DFT results

Crystal & Space group & Case & Method & Remark & Result & experimental value \\
\hline
Ni3Pd3Rb4S8 & #5 & gallium-on-nickel substitution (Ga_Ni) (site 3 of 3), site fraction 1/6 & DFT-PBE & doubtful & substitutional energy 0.87 eV & - \\
WMoN2 & #187 & (11-20) slab, slab thickness = 7.1 Å & DFT-PBEsol & - & specific surface energy 2.24 J/m2 & - \\
W2SSe3 & C2/m & - & rev-vdW-DF2 & doubtful & electron band mass 0.50 m_e & - \\
ZrN & #194 & niobium-on-zirconium substitution (Nb_Zr), site fraction 1/18 & DFT (r2SCAN) & - & DOS near EF (about ±0.4 eV) 0.270 states/eV per atom & - \\
Ga2InScO6 & #146 & - & DFT-PBEsol & - & mixing energy relative to ScIn3O6 and ScGa3O6 in the R3 structure 7.703 meV atom⁻¹ & - \\
YB6 & #221 & (111) slab, slab thickness = 11.8 Å & DFT-PBE & - & E_vac − EF 4.29 eV & YB6 (Pm-3m): work function 2.2 eV (apparent (Richardson) work function, thermionic emission) \\
rock-salt NbC & Fm-3m & - & DFT (LDA) & - & DOS near EF (about ±0.4 eV) 0.385 states/eV per atom & - \\
Cd6SSe4Te & P3m1 & neutral Cd vacancy (site 3 of 6), 36-atom cell & DFT-PBE & doubtful & net spin magnetization integrated over the cell 0.209 μ_B; largest local spin magnetic moment μ_spin 0.022 μ_B & - \\
NbTaTi2B8 & #47 & neutral hydrogen interstitial (H_i), 24-atom cell, chemical potentials of the pure elements & AM05 & doubtful: it includes the strain energy of another functional's geometry & E_f 1.60 eV & - \\
BiAgAsI & #160 & (11-20) slab, slab thickness = 8.3 Å & PBE+D3(BJ) & doubtful: it includes the strain energy of another functional's geometry & specific surface energy 0.50 J/m2 & - \\
Na2Zn & I4/mcm & - & PBE+D3(BJ) & - & calculated band gap Eg 0.00 eV & - \\
half-Heusler PtMnSb & - & (110) slab, slab thickness = 11.0 Å & PET-OMat-S (machine-learned potential) & - & specific surface energy 0.99 J/m2 & - \\
Sn2AsI & #166 & (11-20) slab, slab thickness = 8.5 Å & DFT-PBE & - & DOS near EF (about ±0.2 eV) 0.147 states/eV per atom & - \\
GeHfSiN4 & #11 & - & PET-MAD-S 1.6+D3(BJ) (machine-learned potential) & - & ΔEf -1.04 eV atom⁻¹ & - \\
WMo3S7Se & P3m1 & - & PBE+D3(BJ) & - & lattice parameter along the a axis 3.166 Å; unit-cell parameter c 24.37 Å & - \\
B6N3AsP2 & P31m & - & DFT-PBE & doubtful & electron band mass 0.49 m_e & - \\
tetradymite-type Sb2SeTe2 & - & two-dimensional (2D) nanosheet, N = 2 layers & r²SCAN+D3(BJ) & - & EA 4.25 eV & - \\
Sn2ZnPt & #164 & (10-10) slab, slab thickness = 11.4 Å & DFT-PBEsol & doubtful: it includes the strain energy of another functional's geometry & specific surface energy 0.80 J/m2 & - \\
SnSi2 & #139 & (110) slab, slab thickness = 4.7 Å & vdW-DF-cx & - & E_vac − EF 4.15 eV & - \\
rock salt EuO & - & (110) slab, slab thickness = 3.5 Å & DFT (r2SCAN) & - & E_vac − EF 2.26 eV & EuO (Fm-3m): work function 2 eV \\
Ge2SiC & #160 & (11-20) slab, slab thickness = 3.5 Å & rSCAN & - & valence band maximum below the vacuum level 5.06 eV & - \\
Al4Cu2NiPt & #25 & - & WC & - & DOS near EF (about ±0.4 eV) 0.257 states/eV per atom & - \\
tetragonal CrB & I41/amd & (110) surface, 5.1 Å film & DFT-PBEsol & doubtful & mean NN distance 1.923 Å; vertical distance between the film's topmost and bottommost nuclei 4.128 Å; separation of the closest pair of atoms 1.736 Å & - \\
MoWSi4 & - & film, in (100) orientation,, thickness ≈ 9 Å, indexed as {110} in the underlying tetragonal cell & vdW-DF-cx & - & DOS near EF (about ±0.2 eV) 0.479 states/eV per atom & - \\
MnCoBaGe2 & #43 & - & DFT (r2SCAN) & - & net spin moment 0.83 μ_B/atom & - \\
Zn2Cd2S3Te & #156 & (11-20) slab, slab thickness = 10.1 Å & PBEsol+D3 & - & EA 4.00 eV & - \\
TiWN2 & P-6m2 & (11-20) surface, 4.3 Å film & DFT-PBEsol & - & specific surface energy 3.21 J/m2 & - \\
α-quartz GeO2 & P3221 & (0001) surface, 5.7 Å film & PBE+D3(BJ) & - & EA 6.16 eV & - \\
Al5NiPt2Ru2 & #99 & neutral vacant aluminum site (Va_Al) (next to 6 Al, 4 Pt and 4 Ru), 40-atom cell, chemical potentials of the pure elements & DFT-PBE & - & E_f 2.98 eV & - \\
ZnO & #136 & (100) slab, slab thickness = 11.1 Å & WC & - & valence band maximum below the vacuum level 5.67 eV & ZnO (P63mc): ionisation energy 7.82 eV (photoemission threshold) \\
AlScIn2N4 & #8 & (010) slab, slab thickness = 3.4 Å & DFT (r2SCAN) & - & EA 3.15 eV & - \\
Pt2GeSi & #31 & - & MACE-MPA-0 (machine-learned potential) & - & Debye temperature (elastic) 273.1 K & - \\